niobium selenide Nb$_{2}$Se$_{5}$ [I4/mmm], at 6 GPa
functional: SCAN
computed band gap: 0.00 eV

barium zirconium lead oxide Ba$_{2}$ZrPbO$_{6}$ [P4/mmm]
functional: HSEsol
computed minimum direct band gap: 2.115 eV

zirconium tantalum carbide Zr$_{3}$Ta$_{3}$C$_{4}$ [P3m1]
functional: DFT (PBEsol)
heat of formation: -0.55 eV/atom

YNbN$_{2}$S [P-6m2]
functional: DFT (PBE)
remark: without LO-TO splitting
top zone-centre optical mode: 791 cm-1